First-principles data

Formula; Space group; Method; Result; measured
orthorhombic V2Ni3P3; Amm2; r2SCAN meta-GGA; "mass per unit volume 6.09 g cm⁻³; energy relative to the most stable decomposition products -9 meV/atom; cohesive energy (E_coh) 4.94 eV atom⁻¹; density of states at the Fermi level 0.27 per eV per atom"; -
orthorhombic KTlC4; Cmmm; r2SCAN+rVV10; "mass per unit volume 4.40 g cm⁻³; energy relative to the most stable decomposition products 31 meV/atom; cohesive energy (E_coh) 5.73 eV atom⁻¹; density of states at the Fermi level 0.25 per eV per atom"; -
rhombohedral Tl5Se3; R-3m; DFT (PBEsol); "mass per unit volume 8.94 g cm⁻³; density of states at the Fermi level 0.30 per eV per atom"; Tl5Se3 (Cr5B3 type, P4/n): density 9.26 g/cm³ (diffraction)
tetragonal Tl2MgSe2; P-4m2; r2SCAN+rVV10; "mass per unit volume 7.02 g cm⁻³; energy relative to the most stable decomposition products 77 meV/atom; cohesive energy (E_coh) 3.15 eV atom⁻¹"; -